the reaction Ru(C2H5)Cp(CO)2* + O* → Ru(cyclo[CCHCHCHCH])(C2H5)(CO)2* + OH* on Ru(0001) was studied in r2SCAN+rVV10//rev-vdW-DF2 (remark: the same calculation in rev-vdW-DF2 missed its lab check), where its activation barrier from the separately adsorbed reactants equals 1.24 eV.
a (111) superlattice of perovskite SrTiO3 and CaTiO3 (2 and 2 cation planes in turn, stress-free, space group P-1) was studied in DFT (LDA) (remark: not checked against measurements), where its calculated band gap equals 2.2 eV.
Within r2SCAN on HSE06 geometries, the O–O complex (O_i–O_i) in sapphire (aluminium oxide) (charge -1, spin 1/2, about C1 symmetry, nucleus: O with 3 Al at 1.82 to 1.92 Å and 1 O at 1.90 Å, part of the defect, 1.9 Å from the atom with the most spin) (remark: this charge is never the stable one) is found to have a quadrupole coupling eQVzz/h of ¹⁷O of -5.29 MHz and a net spin on the atom (in its Voronoi cell) of 0.428 electrons.
Within HSE06 on r2SCAN geometries, an In atom (bonded to 5 O; 3.92 Å from the defect) at an O vacancy holding one H (charge -1; as H on metal; the missing O was bonded to 3 In; nearest metals In at 2.1 Å, In at 2.1 Å, In at 2.2 Å, Ga at 3.3 Å and In at 3.3 Å) in amorphous indium gallium zinc oxide with an atomic ratio of In:Ga:Zn = 2:1:2 (remark: such values missed their lab check, which had only other elements; a learned potential made the glass; metals trap two of the electrons, and in HSE06 such forms are almost never as stable as charge +1) is found to have a quadrupole coupling C_Q of ¹¹⁵In of 364 MHz.
An O atom (neighbours Ga at 1.88 Å (which has 3 O), Zn at 2.00 Å (4 O), Zn at 2.07 Å (5 O), Zn at 2.16 Å (4 O); 3.02 Å from the defect) at an O vacancy (charge +1; the missing O was bonded to 2 Ga and 1 Zn; nearest metals Ga at 1.7 Å, Ga at 1.8 Å, Zn at 2.6 Å, Zn at 3.2 Å and Ga at 3.3 Å) in amorphous In-Ga-Zn oxide (In:Ga:Zn = 1:3:6) was studied in LAK on r2SCAN geometries (remark: a learned potential made the glass; this form is never the stable one in HSE06), where its net s spin on the atom (in its PAW sphere) equals 0.003 electrons and its net p spin on the atom (in its PAW sphere) equals 0.061 electrons.
MoO2Cl2 adsorbed on a full inhibitor layer of butanal (bound by butanal → C4H7O* + ½ H2; 5.6 per nm²), less one molecule per cell, on pristine TiN(100) (in-plane cell area 1.78 nm²) was studied in rev-vdW-DF2//r2SCAN+rVV10 (remark: not checked against measurements), where its molecular adsorption energy (negative if bound) equals -1.49 eV.
Pb on Mg's site in MgO (Fm-3m) (in its lowest form at each charge) was studied in DD-r2SCAN (remark: not checked against measurements), where its isotropic principal value of the elastic dipole (positive if it expands the crystal) (charge 0) equals 22.7 eV.
Within RPBE//r2SCAN+rVV10, the etch reaction YF3(s) + 2 H(Me2amd)(g) → YF(Me2amd)2(g) + 2 HF(g) (Me2amd = N,N'-dimethylacetamidinate) of YF3 (bulk) (Pnma) (remark: only r2SCAN+rVV10 has a lab check's verdict) is found to have an overall reaction energy per atom removed of 3.43 eV.
Within r2SCAN+rVV10, bulk zinc blende (F-43m) AlN (remark: not checked against measurements) is found to have a volume per cation of 20.75 Å³ and an energy relative to the bulk wurtzite (P63mc) phase of 47.6 meV per cation.
Within DFT-r2SCAN, nitrogen substituting for oxygen in amorphous indium gallium oxide with In:Ga = 2:1 (charge -1, as a nitride ion, with N bonded to Ga at 1.84 Å, In at 2.09 Å, In at 2.13 Å) (remark: a learned potential made the glass) is found to have a highest harmonic wavenumber of the defect's atoms, with the host held of 748 cm-1 and a Bader charge of that N of -1.56 e.
a single interstitial Ru atom in a-SiBCN:H with 8% H (q = -1, E_F = E_g/2 above the VBM, average of the lowest-energy sites of all cells) was studied in DD-PBE0 on r2SCAN geometries (remark: not checked against measurements; the glass is a bond-switching model; the guest binds to a flaw of the glass in some cells; the glass settled further in some cells), where its solution energy (against a free Ru atom) equals -3.83 eV.
Within PBE0-D3(BJ)//ωB97X-D3(BJ), the gas-phase dissociative ionization e⁻ + GeCl2(thf) → GeCl2⁺ + THF + 2 e⁻ (thf: tetrahydrofuran) (remark: not checked against measurements) is found to have a thermochemical threshold energy at 0 K of 10.81 eV.